First-principles data

With r²SCAN, we obtain for Na<sub>4</sub>Pb [I4/m, No. 87] an optical reflectivity R at 450 nm of 53 %, an optical reflectivity R at 550 nm of 53 %, an optical reflectivity R at 633 nm of 54 % and an optical reflectivity R at 650 nm of 56 %.
With r²SCAN, we obtain for YPt3Ga4 [P4/mmm] an optical reflectivity R at 450 nm of 40 %, an optical reflectivity R at 550 nm of 60 %, an optical reflectivity R at 633 nm of 71 % and an optical reflectivity R at 650 nm of 72 %.
Calculations on La<sub>2</sub>AgZn<sub>4</sub>Si<sub>3</sub> [P-4m2, No. 115] with r²SCAN yield an optical reflectivity R at 450 nm of 54 %, an optical reflectivity R at 550 nm of 54 %, an optical reflectivity R at 633 nm of 54 % and an optical reflectivity R at 650 nm of 54 %.
Calculations on Sr<sub>2</sub>Ca<sub>6</sub>Ir [Fm-3m, No. 225] with r²SCAN yield an optical reflectivity R at 450 nm of 49 %, an optical reflectivity R at 550 nm of 58 %, an optical reflectivity R at 633 nm of 60 % and an optical reflectivity R at 650 nm of 62 %.
Calculations on Pd<sub>2</sub>CuAgAu<sub>4</sub> [P4/mmm, No. 123] with r²SCAN yield an optical reflectivity R at 450 nm of 50 %, an optical reflectivity R at 550 nm of 55 %, an optical reflectivity R at 633 nm of 60 % and an optical reflectivity R at 650 nm of 60 %.
With r²SCAN, we obtain for WFe4Pt [F-43m] an optical reflectivity R at 450 nm of 55 %, an optical reflectivity R at 550 nm of 58 %, an optical reflectivity R at 633 nm of 59 % and an optical reflectivity R at 650 nm of 59 %.
With r²SCAN, we obtain for Cu<sub>2</sub>Au<sub>6</sub>Al [Fmmm, No. 69] an optical reflectivity R at 450 nm of 51 %, an optical reflectivity R at 550 nm of 61 %, an optical reflectivity R at 633 nm of 82 % and an optical reflectivity R at 650 nm of 84 %.
Calculations on PrOs4P12 [Im-3] with r²SCAN yield an optical reflectivity R at 450 nm of 42 %, an optical reflectivity R at 550 nm of 41 %, an optical reflectivity R at 633 nm of 45 % and an optical reflectivity R at 650 nm of 46 %.
Calculations on ScIn<sub>2</sub>Se<sub>4</sub> [R-3m, No. 166] with r2SCAN+rVV10 yield an optical reflectivity R at 450 nm of 27 %, an optical reflectivity R at 550 nm of 18 %, an optical reflectivity R at 633 nm of 17 % and an optical reflectivity R at 650 nm of 18 %.
Calculations on Ni<sub>2</sub>TiGa [P6<sub>3</sub>/mmc, No. 194] with r²SCAN yield an optical reflectivity R at 450 nm of 46 %, an optical reflectivity R at 550 nm of 50 %, an optical reflectivity R at 633 nm of 52 % and an optical reflectivity R at 650 nm of 53 %.
Calculations on Sr<sub>3</sub>BO<sub>5</sub> [I4/mcm, No. 140] with r²SCAN yield an optical reflectivity R at 450 nm of 5 %, an optical reflectivity R at 550 nm of 3 %, an optical reflectivity R at 633 nm of 3 % and an optical reflectivity R at 650 nm of 3 %.
Calculations on R-phase TiNi [P-3, No. 147] with r²SCAN yield an optical reflectivity R at 450 nm of 50 %, an optical reflectivity R at 550 nm of 44 %, an optical reflectivity R at 633 nm of 47 % and an optical reflectivity R at 650 nm of 48 %.
Calculations on Sc<sub>11</sub>Pt<sub>4</sub>Al<sub>9</sub> [Cmmm, No. 65] with r²SCAN yield an optical reflectivity R at 450 nm of 54 %, an optical reflectivity R at 550 nm of 55 %, an optical reflectivity R at 633 nm of 57 % and an optical reflectivity R at 650 nm of 56 %.
Calculations on LuNiGa<sub>4</sub> [Cmcm, No. 63] with r²SCAN yield an optical reflectivity R at 450 nm of 61 %, an optical reflectivity R at 550 nm of 62 %, an optical reflectivity R at 633 nm of 62 % and an optical reflectivity R at 650 nm of 62 %.
With r²SCAN, we obtain for Ti<sub>4</sub>AuSi<sub>4</sub> [C2/m, No. 12] an optical reflectivity R at 450 nm of 43 %, an optical reflectivity R at 550 nm of 50 %, an optical reflectivity R at 633 nm of 52 % and an optical reflectivity R at 650 nm of 52 %.
With r²SCAN, we obtain for YAuZnGa<sub>2</sub> [I-4m2, No. 119] an optical reflectivity R at 450 nm of 47 %, an optical reflectivity R at 550 nm of 46 %, an optical reflectivity R at 633 nm of 50 % and an optical reflectivity R at 650 nm of 50 %.
With r²SCAN, we obtain for Y12InGa6 [Im-3] an optical reflectivity R at 450 nm of 56 %, an optical reflectivity R at 550 nm of 56 %, an optical reflectivity R at 633 nm of 57 % and an optical reflectivity R at 650 nm of 56 %.
With r²SCAN, we obtain for YMg<sub>3</sub>Ag<sub>2</sub> [P6/mmm, No. 191] an optical reflectivity R at 450 nm of 60 %, an optical reflectivity R at 550 nm of 59 %, an optical reflectivity R at 633 nm of 61 % and an optical reflectivity R at 650 nm of 62 %.
With r2SCAN+rVV10, we obtain for Tl4OTe [P21/m] an optical reflectivity R at 450 nm of 43 %, an optical reflectivity R at 550 nm of 43 %, an optical reflectivity R at 633 nm of 39 % and an optical reflectivity R at 650 nm of 39 %.
Calculations on Ca<sub>3</sub>In<sub>8</sub> [C2/m, No. 12] with r²SCAN yield an optical reflectivity R at 450 nm of 66 %, an optical reflectivity R at 550 nm of 67 %, an optical reflectivity R at 633 nm of 68 % and an optical reflectivity R at 650 nm of 68 %.
Calculations on SrHfZn<sub>4</sub> [P6/mmm, No. 191] with r²SCAN yield an optical reflectivity R at 450 nm of 54 %, an optical reflectivity R at 550 nm of 51 %, an optical reflectivity R at 633 nm of 51 % and an optical reflectivity R at 650 nm of 51 %.
Calculations on Zr<sub>6</sub>CoSe<sub>2</sub> [P-62m, No. 189] with r²SCAN yield an optical reflectivity R at 450 nm of 52 %, an optical reflectivity R at 550 nm of 55 %, an optical reflectivity R at 633 nm of 59 % and an optical reflectivity R at 650 nm of 58 %.
Calculations on LaFe<sub>2</sub>B<sub>2</sub> [I4/mmm, No. 139] with r²SCAN yield an optical reflectivity R at 450 nm of 47 %, an optical reflectivity R at 550 nm of 45 %, an optical reflectivity R at 633 nm of 43 % and an optical reflectivity R at 650 nm of 44 %.
Calculations on Zr<sub>2</sub>AuZn [P4/mmm, No. 123] with r²SCAN yield an optical reflectivity R at 450 nm of 50 %, an optical reflectivity R at 550 nm of 50 %, an optical reflectivity R at 633 nm of 54 % and an optical reflectivity R at 650 nm of 56 %.